First-principles data

* Ag3TeSe4 [Cmmm], +0.5% uniaxial strain along [001]: r2SCAN maximum first-shell bond length around tellurium 2.807 Å
* orthorhombic GaIn₃Te₄ [Pmmm]: r2SCAN maximum first-shell bond length around tellurium 3.103 Å
* orthorhombic Hg₂Zn₃S₄Te [Imm2], under biaxial strain of +1.6% in the (001) plane: r2SCAN maximum first-shell bond length around tellurium 2.787 Å, lattice strain Δd/d_0 of the (001) planes -2.131 %
* BaAg2SnSe3Te [P1], -2% biaxial strain in the (001) plane: r2SCAN maximum first-shell bond length around tellurium 3.064 Å, lattice strain Δd/d_0 of the (001) planes 1.460 %
* Cd6S2SeTe3 [Cm], -2% biaxial strain in the (001) plane: r2SCAN maximum first-shell bond length around tellurium 2.875 Å, lattice strain Δd/d_0 of the (001) planes 2.559 %
* orthorhombic CuPtPTe₂ [Cmc2₁]: r2SCAN maximum first-shell bond length around tellurium 2.729 Å
* monoclinic NbTe2 [C2/m], +3% biaxial strain in the (010) plane: r2SCAN maximum first-shell bond length around tellurium 2.992 Å, lattice strain Δd/d_0 of the (010) planes -1.177 %
* monoclinic Ga₂As₂Se₃Te₃ [P2/m], uniaxial strain ε = +0.5% along [010]: r2SCAN maximum first-shell bond length around tellurium 2.912 Å, average transverse strain -0.194 %